When Zr on Y's site next to a vacancy of O in cubic Y2O3 (space group Ia-3) (charge -1, on the Y site with 6 O at 2.25 to 2.33 Å, atom: Y with 5 O at 2.23 to 2.34 Å, 2.3 Å from the defect) is calculated with HSE06 ΔSCF on r2SCAN geometries (remark: such values missed their lab check, which had only other elements; the ground state's spin is unsure; less sure, as charge may have moved towards the hole), the Y 3d XPS chemical shift vs. the equivalent site in the defect-free crystal is -0.88 eV and the Y 3d BE shift referenced to the mean over Y sites in the pristine host is -0.91 eV.
We ran PBEsol ΔSCF on r2SCAN geometries on the Hf_Al–Y_Al pair in w-aluminum nitride (charge +1, atom: Y with 5 N at 2.15 to 3.03 Å, part of the defect) (remark: such values missed their lab check, which had only other elements) and found that its ΔE_B(Y 3d) relative to Y_Al (q = 0) is 0.57 eV.
When the Mg_Hf–Y_Zr pair in HZO (HfZrO4) (space group Pc, monoclinic) (polar orthorhombic phase, Hf and Zr in alternate (001) planes, charge -1, atom: Y with 8 O at 2.21 to 3.04 Å, part of the defect) is calculated with r2SCAN ΔSCF (remark: such values missed their lab check, which had only other elements), the ΔE_B(Y 3d) relative to Y_Hf (q = -1) is 0.40 eV, the initial-state Y 3d binding-energy shift with respect to the Y_Hf defect with charge -1 is 0.45 eV and the core-hole screening contribution to the Y 3d binding-energy shift with respect to substitutional Y_Hf with charge -1 is -0.05 eV.
We ran PBEsol ΔSCF on r2SCAN geometries on the Al_Hf–Y_Hf pair in monoclinic hafnium oxide (space group P21/c, monoclinic) (charge -2, atom: Y with 7 O at 2.16 to 2.42 Å, part of the defect) (remark: such values missed their lab check, which had only other elements) and found that its ΔE_B(Y 3d) relative to Y_Hf (q = -1) is 0.04 eV.
We ran HSE06 ΔSCF on r2SCAN geometries on the Ge_Al–Y_Al pair in corundum (alumina) (charge -1, atom: Y with 9 O at 2.05 to 3.07 Å, part of the defect) (remark: such values missed their lab check, which had only other elements) and found that its ΔE_B(Y 3d) relative to Y_Al (q = 0) is -0.40 eV.